Ta3Mo3C2N (space group P3, No. 143) by SevenNet-l3i5 (machine-learned potential) => heat of formation -0.4 eV per atom
Al4As3Sb (space group Pmm2, No. 25) by PBE => heat of formation -0.4 eV per atom
Zr3Tl (space group Pm-3n, No. 223) by SevenNet-0 (machine-learned potential) => heat of formation -0.1 eV per atom
In2AlAsSb2 (space group I-4m2) by optB88-vdW => heat of formation -0.2 eV per atom
Ti3Ag (space group Pm-3n, No. 223) by WC => heat of formation 0.0 eV per atom
In4PSb3 (space group Amm2) by PET-OMat-S (machine-learned potential) => heat of formation -0.1 eV per atom
HfZrSe4 (space group R-3m, No. 166) by PBEsol => heat of formation -1.1 eV per atom
Sn2CGe (space group P6_3mc, No. 186) by LAK (remark: doubtful: it includes the strain energy of another functional's geometry) => heat of formation 0.7 eV per atom
NbMoSe3S (space group P3m1, No. 156) by rev-vdW-DF2 => heat of formation -0.9 eV per atom
Cu2PF (space group P-4m2, No. 115) by PET-MAD-S 1.6 (machine-learned potential) => heat of formation -0.5 eV per atom
BaCaSn2O6 (space group P4/mmm) by r2SCAN => heat of formation -2.4 eV per atom
MgZr2O5 (space group Cmcm, No. 63) by SevenNet-0 (machine-learned potential) => heat of formation -3.2 eV per atom